compound  system  theory  remark  reverse E<sub>a</sub> relative to isolated adsorbed products [eV]
SiH<sub>4</sub>* → SiH<sub>3</sub>* + H* on Ru(0001) precovered with 6.9 Cl/nm²  supercell area of 1.02 nm²  rev-vdW-DF2  this method missed its lab check on clean surfaces' barriers  0.44